Simulation summary

A (100)-oriented film of TaGeSb (≈7-Å-thick layer, indices in the ordered crystal's lattice basis) was studied in DFT-PBEsol, where its density of states within about 0.2 eV of the Fermi energy equals 0.787 states/eV per atom.